DFT results

Within GGA-PBEsol, LuSc3In2F14 (space group Imm2) is found to have an E_form of -3.50 eV atom⁻¹.